{"formula": "Ta5Mo4Fe", "sg": "P4/mmm, #123", "case": "V_Ta[0] (site 1 of 3), 40-atom supercell, elemental reference states", "xc": "SOGGA11", "remark": "doubtful: it includes the strain energy of another functional's geometry", "formation energy [eV]": 4.09}
{"formula": "NbWSe3Te", "sg": "P3m1, #156", "case": "V_Se[0] (site 2 of 6), 48-atom supercell, elemental reference states", "xc": "rVV10", "formation energy [eV]": 3.50}
{"formula": "BaCa2As2O8", "sg": "R-3", "case": "neutral Ca vacancy, 26-atom cell, from the pure elements", "xc": "optB88-vdW", "remark": "doubtful: it includes the strain energy of another functional's geometry", "formation energy [eV]": 10.75}
{"formula": "AuInSn", "sg": "F-43m, #216", "case": "In_Au[0], 24-atom supercell, elemental reference states", "xc": "LAK", "remark": "doubtful: it includes the strain energy of another functional's geometry", "formation energy [eV]": 1.53}
{"formula": "TiTa2VC3", "sg": "R3m", "case": "neutral V-on-Ta antisite (site 2 of 2), 28-atom cell, from the pure elements", "xc": "r2SCAN meta-GGA", "formation energy [eV]": 0.44}
{"formula": "ordered GaP0.625As0.375", "sg": "R3m, #160", "case": "As_Ga[0] (site 2 of 8), 48-atom supercell, elemental reference states", "xc": "HSE06 hybrid DFT", "remark": "doubtful: it includes the strain energy of another functional's geometry", "formation energy [eV]": 2.79}
{"formula": "Sr3Zn3Al", "sg": "P-1, #2", "case": "V_Sr[0] (15-fold site), 28-atom supercell, elemental reference states", "xc": "OFR2", "remark": "doubtful: it includes the strain energy of another functional's geometry", "formation energy [eV]": 2.19}
{"formula": "RbLiCdS2", "sg": "C2/m, #12", "case": "V_Li[0], 30-atom supercell, elemental reference states", "xc": "r2SCAN meta-GGA", "formation energy [eV]": 3.59}
{"formula": "Sc4NiCu2Ga", "sg": "R-3m, #166", "case": "Ni_Ga[0], 32-atom supercell, elemental reference states", "xc": "BEEF-vdW", "remark": "doubtful: it includes the strain energy of another functional's geometry", "formation energy [eV]": 0.12}
{"formula": "MgCd6ZnSe8", "sg": "P-42m", "case": "neutral Cd vacancy (site 2 of 3), 32-atom cell, from the pure elements", "xc": "DFT-LDA", "remark": "doubtful: it includes the strain energy of another functional's geometry", "formation energy [eV]": 3.63}
{"formula": "MgAg5Ga6", "sg": "C2/m", "case": "neutral Mg-on-Ag antisite (next to 6 Ag and 6 Ga), 36-atom cell, from the pure elements", "xc": "r2SCAN+SOC", "remark": "doubtful: it includes the strain energy of another functional's geometry", "formation energy [eV]": -0.36}
{"formula": "Mg2CdHgTe4", "sg": "I-4, #82", "case": "Te_i[0], 32-atom supercell, elemental reference states", "xc": "WC", "remark": "doubtful: it includes the strain energy of another functional's geometry", "formation energy [eV]": 1.36}
{"formula": "Ca2GaBi4", "sg": "I4/mmm, #139", "case": "V_Ca[0], 28-atom supercell, elemental reference states", "xc": "DFT (PBEsol)", "formation energy [eV]": 2.34}
{"formula": "Hf2IrAl3", "sg": "R-3m, #166", "case": "Hf_Al[0], 24-atom supercell, elemental reference states", "xc": "r2SCAN meta-GGA", "formation energy [eV]": 1.51}
{"formula": "ScZr4Se8", "sg": "R-3m, #166", "case": "V_Zr[0] (site 2 of 2), 26-atom supercell, elemental reference states", "xc": "PET-OMAD-S (machine-learned potential)", "formation energy [eV]": 4.47}
{"formula": "Ti3Nb2Al2C3", "sg": "R-3m, #166", "case": "V_C[0] (next to 3 Nb and 3 Ti), 40-atom supercell, elemental reference states", "xc": "DFT (PBEsol)", "formation energy [eV]": 2.24}